Computed values

Compound  Space group  System  Method  Work function [eV]
Nb5Bi  Cmmm  (100) surface, 4.6 Å film  rMS-RPBEl  4.1